Computed values

[LAK on r²SCAN geometries] a-InGaZnO4 (cooling rate 3 K/ps), In atom (with a share of the trapped electrons; neighbours O at 2.11, 2.21 and 2.39 Å; nearest metal Ga at 2.97 Å; 1.5 Å from the defect) at an O vacancy (charge 0; the missing O was bonded to 1 In, 1 Ga and 2 Zn; nearest metals In at 1.5 Å, Ga at 1.8 Å, Zn at 2.2 Å, Zn at 2.7 Å and Ga at 3.5 Å) (remark: such values missed their lab check, which had only other elements; a learned potential made the glass; includes a lasting rearrangement of the glass): ¹¹⁵In quadrupolar coupling constant C_Q = -482 MHz, electric field gradient asymmetry parameter = 0.42
[DFT (r2SCAN)] HfZrO4 (Pc), interstitial O next to interstitial O, polar orthorhombic phase, Hf and Zr in alternate (001) planes, charge +2, on the O site with 2 Hf at 2.04 to 2.13 Å and 1 Zr at 2.17 Å and the O site with 2 Zr at 2.04 to 2.16 Å and 1 Hf at 2.13 Å (remark: such values missed their lab check): initial-state O 1s core-level shift ΔE_B with respect to the perfect crystal for the atom at 2.9 Å from the defect centre = 3.18 eV, initial-state O 1s core-level shift ΔE_B with respect to the perfect crystal for the atom at 3.0 Å from the defect centre = 0.52 eV, initial-state O 1s core-level binding-energy shift relative to the perfect crystal (single atom 3.1 Å from the defect center, lower value of the 2 inequivalent sites at that distance) = 0.16 eV, O 1s BE(defective) − BE(pristine), initial state only, single atom, higher-valued of 2 kinds of site at 3.1 Å from the defect centre = 2.61 eV, initial-state O 1s core-level shift ΔE_B with respect to the perfect crystal for the atom at 3.3 Å from the defect centre = 0.21 eV, initial-state O 1s core-level shift ΔE_B with respect to the perfect crystal for the atom at 3.9 Å from the defect centre = 0.52 eV
[r²SCAN molecular dynamics] HfO2 (hafnium oxide), PKA on the O sublattice, baddeleyite-type monoclinic phase with a < b < c and β = 99°, 192-atom cell, T = 0 K, primary knock-on atom bonded to 4 Hf, launched ~3° off [010] and 48° from head-on with a bonded neighbour, aimed to miss the O atom 2.7 Å ahead by 0.4 Å (remark: this method missed its lab check in oxides; may be off, as a trajectory didn't conserve energy well; from the kinematics of one head-on collision with a free atom): lowest Xe ion impact energy that can deliver the threshold recoil for any residual damage = 61.2 eV, minimum electron kinetic energy to reach the recoil threshold for any residual lattice damage = 151 keV
[ωB97X-D3(BJ)] the transition state of the gas-phase reaction Ru(tmm)(CO)2 + C6H5OH → RuH(OC6H5)(tmm)(CO)2, singlet path; second reactant: a molecular model of a phenolic hydroxyl; surface modeled: an oxidised carbon mask, or a resist; tmm: trimethylenemethane: magnitude of ν_imag = 861 cm⁻¹, internuclear distance R(C–H) of the additional bond between the two reactant fragments = 1.92 Å, C-H Mayer bond order (extra bond between the reactants) = 0.14, net Hirshfeld charge on the first reactant moiety = 0.27 e
[r²SCAN+rVV10] copper(100): workfunction = 4.60 eV
[HSE06 on r²SCAN geometries] amorphous 1:1:4 indium-gallium-zinc oxide, Zn atom (bonded to 4 O; 3.22 Å from the defect) at interstitial H (charge -1; as H on metal; nearest metals Zn at 1.7 Å, In at 1.8 Å, Zn at 2.6 Å, Ga at 3.2 Å and Zn at 3.2 Å) (remark: such values missed their lab check; a learned potential made the glass; usually not the lowest form at this charge): ⁶⁷Zn quadrupolar coupling constant C_Q = 16.1 MHz
[r²SCAN with HSE06 band edges] Cu2O (cuprous oxide) (Pn-3m), Al_Cu (remark: such peaks were too low in GaN): PL peak position for radiative hole capture by the 0 charge state = 1.15 eV
[HSE06 on r²SCAN geometries] amorphous 5:1:6 indium-gallium-zinc oxide, O atom (bonded to 2 In and 1 Ga; 3.51 Å from the defect) at interstitial H (charge -1; as a hydroxyl; nearest metals Zn at 2.4 Å, Ga at 2.5 Å, Zn at 2.6 Å, In at 2.8 Å and In at 3.0 Å) (remark: such values missed their lab check; a learned potential made the glass; it may ionize in a larger cell; metals trap two of the electrons, and in HSE06 such forms are almost never as stable as charge +1): NQCC C_Q for ¹⁷O = 4.99 MHz
[ωB97X-D3(BJ)] gaseous SiCl3(NMe2), name: trichloro(dimethylamino)silane: vibrational zero-point energy = 2.433 eV
[PBEsol + Kubo-Greenwood] V3Si (trivanadium silicide) (Pm-3n), vacancies created by randomly removing Si atoms, 25% of Si sites, equivalent to 6.2 per 100 total lattice sites, no thermal vibrations, isotropic average (remark: not checked against measurements; may be somewhat high, as the method gives the perfect crystal a resistivity too; many defects may have changed form on relaxing): residual (zero-temperature) resistivity = 98.3 μΩ-cm, residual electrical resistivity normalized by defect concentration = 16 μΩ cm per % of sites
[r²SCAN+rVV10] amorphous SiOC (9 at.% C, no H, modeled as Si42C10O64), one Cl2 molecule, at the transition state in one cell's bottleneck window, ringed by 12 silicon, 2 carbon and 10 oxygen atoms, centered 2.88 Å from the nearest atom of the unperturbed matrix, closest approach 2.93 Å between chlorine and oxygen (remark: the glass is a bond-switching model; for the intact gas, which may also react with the glass; the top is approximate, as no saddle converged): net AIM charge on the molecule = 0.01 e, bond length of the molecule = 1.976 Å, largest shift in position of a host atom = 0.13 Å, glass strain energy = 0.04 eV
[HSE06 (partly with r²SCAN force constants) + T-matrix and Boltzmann transport] GaN (gallium nitride), Fe_Ga, defect charge +1, spin moment 4 μ_B, concentration 1·10²⁰ cm⁻³, neglecting scattering by free electrons and holes (remark: the same calculation in r2SCAN missed its lab check on dopants that give free carriers; the defect's scattering is probably a little low; leaves out scattering by the defect's spin or reorientation; from a small supercell, whose images affect the defect strongly): mean defect scattering rate of 1 THz phonons = 0.085 ns⁻¹, mean defect scattering rate of 1.5 THz phonons = 0.43 ns⁻¹, mean defect scattering rate of 2 THz phonons = 1.3 ns⁻¹, mean defect scattering rate of 3 THz phonons = 6.2 ns⁻¹, mean defect scattering rate of 4 THz phonons = 16 ns⁻¹, mean defect scattering rate of 6 THz phonons = 37 ns⁻¹
[harmonic transition-state theory on optB88-vdW//rev-vdW-DF2] CH3NH2* dissociation to CH3NH* + H* at the (110) surface of tungsten (remark: the same calculation in rev-vdW-DF2 missed its lab check on barriers): log10 of the forward rate constant in s⁻¹ at 200 °C = 4.9, log10 of the forward rate constant in s⁻¹ at 300 °C = 6.2, log10 of the forward rate constant in s⁻¹ at 400 °C = 7.2, log₁₀(k_−1/s⁻¹), reverse step, per site with θ = 1 for each reacting adsorbate, T = 300 °C = -1.5, reactive sticking coefficient at 300 °C (log10) = 0.0
[ωB97M-V//ωB97X-D3(BJ)] the product complex of the gas-phase ligand exchange Ru(acac)2(CO)2 + SiH2Cl2 → Ru(acac)Cl(CO)2 + SiH2ClOC(CH3)(CHC(CH3)(O)), singlet; acac: acetylacetonate (remark: not checked against measurements): enthalpy change from the free reactants at 298 K = -41.8 kJ mol⁻¹
[RPBE + transition-state theory with r²SCAN vibrations] Ni2Si (dinickel silicide) (Pnma), V_Si (remark: the same calculation in r2SCAN missed its lab check on diffusion in compounds; a lower path may exist): log₁₀ of the defect's own diffusivity parallel to c (cm²/s, not multiplied by defect concentration) at 300 °C = -19.8
[transition-state theory on rev-vdW-DF2//r²SCAN+rVV10] amorphous Si3N4 with 4.3 NH2 and 4.3 NH per nm², reaction N-H* + Ru(EtCp)2 → N-Ru(EtCp)* + EtCpH (Ru(EtCp)2 = bis(ethylcyclopentadienyl)ruthenium) at a full inhibitor layer of pivalic acid (bound by tBuCOOH + NH2* → C5H9O2* + NH3; 3.4 per nm²), 1.16 nm² cell, gas at 10 Pa (remark: not checked against measurements; a structure isn't fully relaxed; from a constrained structure, not a true saddle; its edge-sharing tetrahedra may be unusually reactive; one patch of a glass that a learned potential made; the slab has a lower form; with estimated vibrations): log10[k(250 °C)/s⁻¹] for the adsorbed precursor state reacting = -80.9
[DFT-LDA] polar orthorhombic (Pca21) ZrO2 with Ce on 6.25% of the cation sites, stress-free, one quasi-random Zr30Ce2O64 cell, uniform polarization reversal with the polar and spacer layers swapping roles (remark: not checked against measurements): ΔE_sw (switching barrier) = 26.6 meV per formula unit, energy difference between the reversed and initial states at fixed dopant positions = 0.0 meV per formula unit, ferroelectric polarization P_s along c, half of the total reversal 2P_s = 53.2 μC/cm²
[harmonic transition-state theory on r²SCAN+rVV10//rev-vdW-DF2] the reaction TiCl4* + AlCl2* → AlCl3* + TiCl3* on Al-terminated γ-TiAl(110) (remark: the same calculation in rev-vdW-DF2 missed its lab check on barriers; the slab's lower magnetic state isn't used): log10 of the forward rate coefficient in s⁻¹ per surface site at 200 °C, for unit coverages of the reactants = 8.3, log10 of the forward rate coefficient in s⁻¹ per surface site at 300 °C, for unit coverages of the reactants = 9.0, log10 of the forward rate coefficient in s⁻¹ per surface site at 400 °C, for unit coverages of the reactants = 9.5
[ωB97M-V//ωB97X-D3(BJ)] gas-phase dissociation HfCl3(SMe)⁻ → HfCl3⁻ + SMe (remark: not checked against measurements): ΔE_diss(0 K) = 3.57 eV
[ωB97M-V/C-PCM//B3LYP-D4 with no outer waters] complexation reaction [As(OH)3] + H4SiO4 ⇌ [As(H3SiO4)(OH)2] + H2O in aqueous medium, ligand, in any protonation state: silicate (remark: not checked against measurements, and ωB97M-V/SMD's mean absolute error on binding constants is 8.1 log units): log K at 25 °C = -0.7
[DFT (r2SCAN)] polar orthorhombic (Pca21) Hf0.25Zr0.75O2 with Ca on 3.12% of the cation sites and compensating vacancies on 1.56% of the O sites, stress-free, one quasi-random Zr24Hf7CaO63 cell (remark: not checked against measurements): isotropic aggregate bulk modulus, (K_V + K_R)/2 = 204 GPa, Hill-averaged shear modulus = 102 GPa
[transition-state theory on rev-vdW-DF2//r²SCAN+rVV10] Ru (0001), bare, reaction HfCp2Cl2 → C10H9Cl2Hf* + H* (by C-H scission; HfCp2Cl2 = dichlorobis(cyclopentadienyl)hafnium) at a full inhibitor layer of acetic acid (bound by AcOH → C2H3O2* + ½ H2; 7.6 per nm²), less one molecule per cell,, surface cell area 1.57 nm², p = 10 Pa (remark: not checked against measurements; assumes that the H is carried off; with estimated vibrations): log10 of the net rate per site in s⁻¹ at 150 °C, ignoring competing reactions = -27.1, log10 of the net rate per site in s⁻¹ at 250 °C, ignoring competing reactions = -22.3, log10 of the net rate per site in s⁻¹ at 350 °C, ignoring competing reactions = -19.0
[r²SCAN-D4/SMD//B3LYP-D4] the aqueous cleavage of the Si-O bond of Si(OH)3-OSi(OH)3 (a cluster model of SiO2) by F⁻, 4 further explicit waters, etchant at 1 mol/L, associative path (remark: this method missed its lab check; the change with temperature is unreliable): log10 of the reaction rate per bond in 1/s from the Eyring equation at 80 °C with 1 M etchant = 4.1
[PBEsol on rescaled r²SCAN geometries] RuAl (ruthenium aluminide) (Pm-3m), free-standing [111] nanowire (d = 0.81 nm), 20-atom Al10Ru10 repeat unit (remark: this method missed its lab check on elements' work functions): electron work function = 4.50 eV